1. Y3Sb2Se (space group No. 71): DFT (r2SCAN) formation energy -1.62 eV atom⁻¹
2. La4CoSi5O18 (space group No. 6): DFT (r2SCAN) formation energy -3.09 eV atom⁻¹
3. Rh2SnAs (space group No. 14): DFT (r2SCAN) formation energy -0.58 eV atom⁻¹
4. ErInTe2 (space group No. 166): r2SCAN+rVV10 formation energy -1.12 eV atom⁻¹
5. ThTiGe3 (space group No. 194): DFT (r2SCAN) formation energy -0.69 eV atom⁻¹
6. LiPb3 (space group No. 139): DFT (r2SCAN) formation energy -0.14 eV atom⁻¹
7. CaPt2Ge2 (space group No. 129): DFT (r2SCAN) formation energy -0.83 eV atom⁻¹
8. Zr2CoCuGe2 (space group No. 11): DFT (r2SCAN) formation energy -0.66 eV atom⁻¹
9. SrPb7Ti8O24 (space group Pm-3m): hybrid DFT (HSE06) formation energy -2.45 eV atom⁻¹
10. HfZr5C5 (space group No. 12), ISPIN = 1: DFT (r2SCAN) formation energy -0.94 eV atom⁻¹
11. NbCoSn (space group No. 216): r2SCAN+rVV10 formation energy -0.32 eV atom⁻¹
12. Sc2VO5 (space group No. 1): r2SCAN+U formation energy -3.40 eV atom⁻¹